First-principles data

| Formula | System | Functional | Remark | Result |
|---|---|---|---|---|
| Al0.75Sc0.25N in the zinc blende structure with zinc occupying 8.33% of the cation sites and oxygen 8.33% of the anion sites | cell and ions relaxed to zero stress, single Al32Sc12Zn4N44O4 SQS cell | r2SCAN+rVV10 | - | mean Bader charge on Al atoms 2.49 e; mean Bader charge on Sc atoms 1.88 e; mean Bader charge on Zn atoms 1.08 e; mean Bader charge on N atoms -2.28 e; mean Bader charge on O atoms -1.50 e |
| AlN (wurtzite), Zn content 16.7% and Ti content 16.7% of cation sites | film orientation (0001), -1% biaxial strain, Al32Zn8Ti8N48 simulation cell, one quasi-random structure | r2SCAN+rVV10 | - | mean Bader charge on Al atoms 2.50 e; mean Bader charge on Zn atoms 1.11 e; mean Bader charge on Ti atoms 2.03 e; mean Bader charge on N atoms -2.19 e |
| layered hexagonal (held flat) AlN with In on 25% of the cation sites, with the dopants filling whole columns along c | stress-free, Al36In12N48 cell | r2SCAN+rVV10 | - | mean Bader charge on Al atoms 2.51 e; mean Bader charge on In atoms 1.66 e; mean Bader charge on N atoms -2.30 e |
| Pca2₁ HfO2 with 6.25% Al on cation sites, compensated by vacancies on 1.56% of O sites | cell and ions relaxed to zero stress, single Hf30Al2O63 SQS cell | r2SCAN+rVV10 | - | mean Bader charge on Al atoms 2.59 e; mean Bader charge on Hf atoms 2.73 e; mean Bader charge on O atoms -1.38 e |
| layered hexagonal (held flat) AlN with Mg on 8.33% of the cation sites and Zr on 8.33% of the cation sites | stress-free, one quasi-random Al40Mg4Zr4N48 cell | r2SCAN+rVV10 | - | mean Bader charge on Al atoms 2.52 e; mean Bader charge on Mg atoms 1.71 e; mean Bader charge on Zr atoms 2.32 e; mean Bader charge on N atoms -2.44 e |
| h-BN-like AlN with 41.7% In substitution on the cation sublattice, layers constrained to be planar | cell and ions relaxed to zero stress, single Al28In20N48 SQS cell | r2SCAN+rVV10 | - | mean Bader charge on Al atoms 2.50 e; mean Bader charge on In atoms 1.63 e; mean Bader charge on N atoms -2.14 e |
| yttrium-doped wurtzite Al0.67Sc0.33N (4.17% of cation sites) | cell and ions relaxed to zero stress, single Al30Sc16Y2N48 SQS cell | r2SCAN+rVV10 | - | mean Bader charge on Al atoms 2.49 e; mean Bader charge on Sc atoms 1.88 e; mean Bader charge on Y atoms 1.97 e; mean Bader charge on N atoms -2.27 e |
| t-phase (P42/nmc) ZrO2 with Al and Si dopants on 12.5% and 6.25% of the cation sites and compensating vacancies on 3.12% of the O sublattice | cell and ions relaxed to zero stress, single Zr26Al4Si2O62 SQS cell | r2SCAN+rVV10 | - | mean Bader charge on Al atoms 2.59 e; mean Bader charge on Zr atoms 2.69 e; mean Bader charge on Si atoms 3.30 e; mean Bader charge on O atoms -1.40 e |
| antipolar Pbca polymorph of ZrO2 co-substituted with aluminum (12.5% of metal sites) and germanium (6.25% of metal sites) and compensated by oxygen vacancies (3.12% of oxygen sites) | cell and ions relaxed to zero stress, single Zr26Al4Ge2O62 SQS cell | r2SCAN+rVV10 | - | mean Bader charge on Al atoms 2.59 e; mean Bader charge on Zr atoms 2.68 e; mean Bader charge on Ge atoms 2.46 e; mean Bader charge on O atoms -1.37 e |
| AlN (wurtzite), Mg content 8.33% and Zr content 8.33% of cation sites | film orientation (0001), +1% biaxial strain, Al40Mg4Zr4N48 simulation cell, one quasi-random structure | r2SCAN+rVV10 | - | mean Bader charge on Al atoms 2.50 e; mean Bader charge on Mg atoms 1.70 e; mean Bader charge on Zr atoms 2.30 e; mean Bader charge on N atoms -2.41 e |
| h-BN-like Al0.67Sc0.33N with 8.33% Ga substitution on the cation sublattice, layers constrained to be planar | epitaxially strained to the (0001) plane of the wurtzite phase at -1% biaxial strain, single Al28Sc16Ga4N48 SQS | r2SCAN+rVV10 | - | mean Bader charge on Al atoms 2.52 e; mean Bader charge on Sc atoms 1.85 e; mean Bader charge on Ga atoms 1.68 e; mean Bader charge on N atoms -2.22 e |
| lutetium-doped wurtzite Al0.83Sc0.17N (4.17% of cation sites) | cell and ions relaxed to zero stress, single Al38Sc8Lu2N48 SQS cell | r2SCAN+rVV10 | - | mean Bader charge on Al atoms 2.50 e; mean Bader charge on Lu atoms 1.92 e; mean Bader charge on Sc atoms 1.89 e; mean Bader charge on N atoms -2.37 e |
| AlN:In (layered hexagonal, planarity enforced, 16.7% of all cation sites, alternate (0001) planes doped) | Al40In8N48 periodic cell, no epitaxial constraint, relaxed lattice | r2SCAN+rVV10 | - | mean Bader charge on Al atoms 2.52 e; mean Bader charge on In atoms 1.68 e; mean Bader charge on N atoms -2.38 e |
| cubic zinc-blende AlN with 45.8% of the cations substituted by Sc | cell and ions relaxed to zero stress, single Al26Sc22N48 SQS cell | r2SCAN+rVV10 | - | mean Bader charge on Al atoms 2.48 e; mean Bader charge on Sc atoms 1.86 e; mean Bader charge on N atoms -2.20 e |
| zinc blende AlN with Ca on 8.33% of the cation sites and Ti on 8.33% of the cation sites | stress-free, one quasi-random Al40Ca4Ti4N48 cell | r2SCAN+rVV10 | - | mean Bader charge on Al atoms 2.49 e; mean Bader charge on Ti atoms 2.02 e; mean Bader charge on Ca atoms 1.42 e; mean Bader charge on N atoms -2.36 e |
| neodymium-doped wurtzite AlN (16.7% of cation sites) | cell and ions relaxed to zero stress, single Al40Nd8N48 SQS cell | r2SCAN+rVV10 | - | mean Bader charge on Al atoms 2.48 e; mean Bader charge on Nd atoms 1.85 e; mean Bader charge on N atoms -2.38 e |
| tetragonal (P42/nmc) HfO2 with Al on 6.25% of the cation sites and Ta on 6.25% of the cation sites | stress-free, one quasi-random Hf28Al2Ta2O64 cell | r2SCAN+rVV10 | the tetragonal cell is distorted, and is tetragonal only on average | mean Bader charge on Al atoms 2.59 e; mean Bader charge on Hf atoms 2.73 e; mean Bader charge on Ta atoms 3.04 e; mean Bader charge on O atoms -1.37 e |
| wurtzite Al0.75Sc0.25N with Lu on 4.17% of the cation sites | stress-free, one quasi-random Al34Sc12Lu2N48 cell | r2SCAN+rVV10 | - | mean Bader charge on Al atoms 2.49 e; mean Bader charge on Sc atoms 1.88 e; mean Bader charge on Lu atoms 1.93 e; mean Bader charge on N atoms -2.32 e |
| Pca2₁ Hf0.5Zr0.5O2 with 6.25% Al on cation sites, compensated by vacancies on 1.56% of O sites | film orientation (111), 0% biaxial strain, Hf15Zr15Al2O63 simulation cell, one quasi-random structure | r2SCAN+rVV10 | - | mean Bader charge on Al atoms 2.59 e; mean Bader charge on Hf atoms 2.73 e; mean Bader charge on Zr atoms 2.69 e; mean Bader charge on O atoms -1.37 e |
| h-BN-like AlN with 25% In substitution on the cation sublattice, layers constrained to be planar | cell and ions relaxed to zero stress, single Al36In12N48 SQS cell | r2SCAN+rVV10 | - | mean Bader charge on Al atoms 2.51 e; mean Bader charge on In atoms 1.64 e; mean Bader charge on N atoms -2.30 e |
| chromium-doped wurtzite AlN (41.7% of cation sites) | cell and ions relaxed to zero stress, single Al28Cr20N48 SQS cell | r2SCAN+rVV10 | an electronic state is unsure | mean Bader charge on Al atoms 2.50 e; mean Bader charge on Cr atoms 1.55 e; mean Bader charge on N atoms -2.10 e |
| Ca-doped zincblende Al0.67Sc0.33N (18.8% cation substitution) with charge-compensating vacancies on 6.25% of the N sites | cell and ions relaxed to zero stress, single Al23Sc16Ca9N45 SQS cell | r2SCAN+rVV10 | - | mean Bader charge on Al atoms 2.46 e; mean Bader charge on Sc atoms 1.84 e; mean Bader charge on Ca atoms 1.42 e; mean Bader charge on N atoms -2.19 e |
| h-BN-like Al0.67Sc0.33N with 8.33% La substitution on the cation sublattice, layers constrained to be planar | epitaxially strained to the (0001) plane of the wurtzite phase at 0% biaxial strain, single Al28Sc16La4N48 SQS | r2SCAN+rVV10 | - | mean Bader charge on Al atoms 2.50 e; mean Bader charge on Sc atoms 1.85 e; mean Bader charge on La atoms 1.73 e; mean Bader charge on N atoms -2.22 e |
| layered hexagonal (held flat) AlN with Sc on 16.7% of the cation sites | clamped to the wurtzite phase's (0001) plane at 0% biaxial strain, one quasi-random Al40Sc8N48 cell | r2SCAN+rVV10 | - | mean Bader charge on Al atoms 2.52 e; mean Bader charge on Sc atoms 1.85 e; mean Bader charge on N atoms -2.41 e |